DFT results

Calculations on Li$_4$SeBr$_2$ [R3m] with r²SCAN+D4 yield a calculated density of 3.02 g cm⁻³ and a decomposition energy (negative if stable) of 56 meV atom⁻¹. Calculations on γ-Be$_2$BO$_3$F with r2SCAN yield a calculated minimum direct band gap of 6.99 eV. Calculations on Cd$_2$Hg$_2$LaCs [P-3m1] with PBEsol yield an electrical resistivity due to phonon scattering at 300 K along the least resistive direction of 34.45 uOhm cm, a resistivity anisotropy ρ$_{max}$/ρ$_{min}$ of 6.46, a ρ$_{ph}$(77 K) from Ziman's resistivity formula of 10.95 uOhm cm, a phonon-limited (1/ρ)(dρ/dT) at T = 300 K of 0.34 % per K, a Drude relaxation time at 300 K of 8.1 fs and a PBEsol plasma energy of 3.55 eV. With r2SCAN, we obtain for ZnRuAc$_2$ [Fm-3m] a net spin moment of 0.0 μ_B/atom. With r²SCAN+rVV10, we obtain for BaZnSb8 [P4/nmm] an enthalpy of formation of -0.2 eV per atom. Calculations on IrBiTe [Pmn2$_1$] with PBEsol yield a net spin moment of 0.0 μ_B/atom. With r²SCAN+rVV10, from the optical spectrum, we obtain for AlAuTi [P6$_3$/mmc] a Drude plasma frequency of 2.89 eV. Calculations on Sr3CaSb2O [Immm] with r2SCAN yield a calculated density of 4.57 g cm⁻³, a decomposition energy (negative if stable) of 10 meV atom⁻¹ and an E$_{coh}$ of 4.05 eV per atom. With HSE06, we obtain for BSBr [Cc] a calculated VBM–CBM gap of 3.4 eV. With r2SCAN, we obtain for InPdLa [P-62m] a superconducting gap variation over the Fermi surface (r2SCAN) of 26 %, a ξ$_{clean}$ of 22 nm, a λ$_L$ (clean limit, r2SCAN) of 87 nm, a twice the first moment of the Eliashberg function α²F(ω) in r2SCAN of 129 meV² and a logarithmic average phonon frequency ω$_{log}$ in r2SCAN of 9.4 meV. Calculations on P$_4$O$_7$S [Cm] with r²SCAN+rVV10 yield an enthalpy of formation of -1.7 eV per atom. Calculations on BiSbF$_6$ [Pm] with r2SCAN (remark: without LO-TO splitting) yield a highest Γ-point phonon frequency of 534 cm^-1. Calculations on NaInSe2 [R-3m] with DD-r²SCANH with spin-orbit coupling yield a calculated VBM–CBM gap of 2.2 eV. Calculations on SrLiSb [Pnma] with HSE06+D3 yield a calculated minimum direct band gap of 1.06 eV, a calculated density of 4.73 g cm⁻³ and a decomposition energy (negative if stable) of -107 meV atom⁻¹. Calculations on SnHgTl$_2$S$_4$ [I-42m] with r²SCAN+rVV10 yield a largest principal effective mass of holes of 1.59 m0, a splitting between the top two valence bands at the VBM of 1.20 eV, a minimum interband spacing to the next-higher band over near-edge electron states of 1.09 eV and a minimum energy spacing between the highest and second-highest valence bands near the band edge of 0.97 eV. Calculations on Ga$_3$Ti$_2$ [P4/m] with r2SCAN yield a lowest principal value of ρ$_e$-ph at 300 K from the r2SCAN functional of 22.44 uOhm cm, a resistivity anisotropy ρ$_{max}$/ρ$_{min}$ (r2SCAN) of 1.93, a ρ$_{ph}$(77 K) from Ziman's formula with r2SCAN of 3.13 uOhm cm, a temperature coefficient of the phonon-limited resistivity at 300 K in r2SCAN of 0.382 % per K, a r2SCAN Drude scattering time τ at 300 K of 13.6 fs and a Drude plasma frequency calculated with r2SCAN of 3.66 eV. Calculations on SnIrScLi [F-43m] with PBEsol yield an electron-phonon-coupling-weighted log-average phonon energy of 16.3 meV, a London penetration depth λ$_L$ in the clean limit of 55 nm, a ξ$_{clean}$ of 1647 nm and a λ$_{ep}$⟨(ħω)²⟩ of 179 meV². Calculations on CaZrB$_2$O$_6$ [R-3c] with HSE06 yield a calculated minimum direct band gap of 6.33 eV. With r2SCAN, we obtain for NbB$_{12}$ [Fm-3m] a spin polarization of the current (negative for minority spin) of 0.0 %, a minimum plasma frequency over all directions of 6.22 eV, a maximum directional plasma frequency ω$_p$,max of 6.22 eV, a bulk resistivity times mean free path, ρ$_{0λ}$ of 12.0 10⁻¹⁶ Ω m², a best-axis ρλ product of 12.0 10⁻¹⁶ Ω m² and a resistivity–mean free path product along the least favorable axis of 12.0 10⁻¹⁶ Ω m². With r²SCAN, of the electrons alone, we obtain for CuKI$_2$ [I4/mcm] a linear birefringence of 0.166 and an index of refraction of 2.070. With r²SCAN+rVV10, we obtain for CaCs$_2$SiTe$_4$ [Fddd] an enthalpy of formation of -1.1 eV per atom. With r2SCAN, we obtain for NbCr$_4$N$_5$ [P-6m2] a calculated VBM–CBM gap of 0.2 eV. With r2SCAN, we obtain for Ba$_4$GeTe$_2$ [I-42d] a cell volume per atom of 40 Å^3/atom. Calculations on HgPd$_2$P$_2$S$_2$ [P2$_1$/c] with r²SCAN+rVV10 yield an enthalpy of formation of -0.4 eV per atom. With PBEsol, from the optical spectrum, we obtain for PdRhSi [P-62m] (wavelength: 633, thickness: 10) a Drude plasma frequency of 4.02 eV. With r2SCAN, we obtain for Ni$_3$Tb$_2$Si$_{10}$ [Cmmm] a cell volume per atom of 16 Å^3/atom. Calculations on GaZnLi$_2$ [F-43m] with r2SCAN yield a calculated density of 4.35 g cm⁻³, a decomposition energy (negative if stable) of -7 meV atom⁻¹, an E$_{coh}$ of 2.20 eV per atom and an electronic density of states at the Fermi level N(E$_F$) of 0.22 per eV per atom. With PBEsol, we obtain for PbBa$_2$TlO$_6$ [R-3] a cell volume per atom of 16 Å^3/atom. With r2SCAN, we obtain for OsTiB [P-62m] a calculated density of 11.85 g cm⁻³, a decomposition energy (negative if stable) of 32 meV atom⁻¹, an E$_{coh}$ of 7.13 eV per atom and an electronic density of states at the Fermi level N(E$_F$) of 0.22 per eV per atom. With r2SCAN, we obtain for Ir$_3$UB$_2$ [P6/mmm] an rms electron velocity at the Fermi level of 4.83 10⁵ m/s. Calculations on RbTaCl6 [F-43m] (temperature: 600, doping: 21) with a relaxation time of 10 fs in r²SCAN with spin-orbit coupling yield a maximum n-type power factor at 600 K (τ = 10 fs) of 24.4 μW/(cm K²) and a maximum p-type power factor at 600 K (τ = 10 fs) of 39.2 μW/(cm K²). With r²SCAN+rVV10, we obtain for vacancy-ordered double perovskite K2PdCl6 [Fm-3m] a calculated density of 2.96 g cm⁻³, a decomposition energy (negative if stable) of -117 meV atom⁻¹ and an E$_{coh}$ of 3.04 eV per atom.